Simulation summary

Compound & Symmetry & Case & Functional & Lowest optical phonon at the zone centre (negative if imaginary) [cm⁻¹] \\
\hline
monoclinic NbSiC₂ & No. 6 & - & PET-MAD-S 1.6 (machine-learned potential) & 85.89 \\
tetragonal TaAl & No. 123 & +2% uniaxial strain along [001] & PBE & 198.2 \\
zinc-blende Si₀.₅Ge₀.₅ & No. 216 & +2% uniaxial strain along [111] & GFN1-xTB (tight binding) & 317.0 \\
HfMoO5 & C2/m & -1.6% uniaxial strain along [100] & PET-OMat-S (machine-learned potential) & 33.73 \\
tetragonal CsO₂ & - & at 4 GPa & MACE-MPA-0 (machine-learned potential) & 141.2 \\
C & - & sheet, +1.5% uniaxial strain along a shortest lattice vector & LDA & 894.9 \\
CaF2-type CoSi₂ & - & - & PBEsol & 340.1 \\
trigonal WReS₃Se & No. 156 & - & PBE+D3(BJ) & 29.90 \\
TiAlC2 & P4/mmm & - & r2SCAN & 239.2 \\
trigonal W₂Mo & No. 164 & - & PBE & 158.0 \\
monoclinic Sc₂InAlO₆ & No. 8 & - & MACE-MPA-0 (machine-learned potential) & -106.2 \\
hcp Pb & No. 194 & - & PBE+rVV10L & 27.30 \\
rhombohedral PbCdSe₂ & No. 166 & - & PET-MAD-S 1.6 (machine-learned potential) & 56.12 \\
ScAlGaN3 & Cm & - & SevenNet-l3i5 (machine-learned potential) & 128.3 \\
3R-CuInO₂ & - & -3% uniaxial strain along [0001], other dimensions held & r2SCAN & 119.0 \\
cubic RhAl₃ & No. 221 & +1% uniaxial strain along [111] & PBEsol & 125.1 \\